* B25C6N25 (Cm), start: r²SCAN: G₀W₀@r2SCAN smallest direct quasiparticle gap from G0W0 on top of r2SCAN 3.42 eV, r2SCAN-based G0W0 direct–fundamental gap difference 0.00 eV
* Mo8SnZn23N32 (Cm): r2SCANh computed band gap Eg 1.55 eV
* Hg10GeTcSe4S8 (P1), (111) facet: r2SCAN+rVV10 surface energy γ 0.30 J/m²
* GaIr3Ca2 (R-3m): r2SCAN meta-GGA bulk elastic modulus 149 GPa